MgRaPH (P3m1) by SOGGA => harmonic average of the effective mass of holes over crystal directions 0.610 m₀
AgCd2BSe4 (I-4) by GGA-PBEsol => harmonic average of the effective mass of holes over crystal directions 0.163 m₀, VRH shear modulus G 20.24 GPa, Young's modulus E in the Hill approximation 54.99 GPa, elastic stiffness coefficient c11 83.89 GPa, elastic stiffness coefficient c12 55.63 GPa, elastic stiffness coefficient c13 55.36 GPa
CdZnCaTeO6 (R3) by PBEsol+D3(BJ) => harmonic average of the effective mass of holes over crystal directions 2.871 m₀
SnGeSe2 (P21/c), sheet, 2 layers by r²SCAN => harmonic average of the effective mass of holes over crystal directions 0.275 m₀
GaCaAsO (P63mc) by HISS => harmonic average of the effective mass of holes over crystal directions 0.237 m₀
ReSrO3 (C2/m) by r²SCAN (remark: doubtful) => harmonic average of the effective mass of holes over crystal directions 2.346 m₀
Na4K3CsSe2Te2 (I4mm) by rev-vdW-DF2 (remark: doubtful) => harmonic average of the effective mass of holes over crystal directions 1.084 m₀
Li2K4AsSb (Amm2) by GGA-PBEsol => harmonic average of the effective mass of holes over crystal directions 1.803 m₀, VRH shear modulus G 9.09 GPa, Young's modulus E in the Hill approximation 23.03 GPa, largest normal-mode wavenumber at the simulation cell's Brillouin-zone center 470.1 1/cm, ν (Hill average) 0.267, isotropic aggregate VP 3.477 km/s